DFT results

At the r2SCAN+rVV10 level, the SnSb₂Te₄/HfS₂ vdW heterojunction (remark: unreliable, as it has next to no gap) shows an adhesion energy of 14.2 meV/Å², a d_int of 3.47 angstrom and an interface dipole of -0.232 eV.